Simulation summary

* ZrN (space group Fm-3m), under a constant hydrostatic pressure of 4 GPa, in tension along [111], other stresses relaxed, stress and strain counted from the hydrostatic state: r2SCAN meta-GGA strain enthalpy at 1% tensile strain 1.2 meV per atom, strain enthalpy at 2.5% tensile strain 7.7 meV per atom, strain enthalpy at 5% tensile strain 30.4 meV per atom, strain enthalpy at 7.5% tensile strain 67.8 meV per atom, strain enthalpy at 10% tensile strain 119.6 meV per atom, strain enthalpy at 12.5% tensile strain 185.1 meV per atom
* bare h-La2O3(0001), O atom (bonded to H and C, and to La of the surface) of intact adsorbed acetic acid, 0.83 nm⁻² coverage: PBEsol ΔSCF on r2SCAN+rVV10 geometries (remark: its lab check passed, but had no case like this; at best metastable, as a reacted form is lower; a little less sure, as it converged slowly) O 1s core-level binding energy (CLBE, from the surface's pre-adsorption vacuum level, aligned to one measured peak) 536.99 eV
* non-crystalline In–Ga–Zn oxide with [In]:[Ga]:[Zn] = 1:4:1, O atom (bonded to 1 In and 2 Ga; 2.98 Å from the defect) at interstitial H (charge -1; as a hydroxyl; nearest metals Ga at 2.3 Å, Ga at 2.5 Å, Ga at 2.5 Å, Ga at 2.9 Å and In at 3.3 Å): LAK on r2SCAN geometries (remark: such values missed their lab check; a learned potential made the glass; metals trap two of the electrons, and in HSE06 such forms are almost never as stable as charge +1; includes a lasting rearrangement of the glass) C_Q(¹⁷O) 4.52 MHz
* Ir (space group #225), pair of substitutional titanium (replacing iridium) and interstitial hydrogen atoms, supercell with 108 lattice sites: RPBE on rescaled r2SCAN geometries (remark: not checked against measurements; only an order of magnitude, with no vibrational entropy) log10 of the equilibrium association constant K = [XY]/([X][Y]) in dilute solution at 100 °C (pair and free-solute concentrations per host atom) 2.8, log10 of the equilibrium association constant K = [XY]/([X][Y]) in dilute solution at 400 °C (pair and free-solute concentrations per host atom) 2.2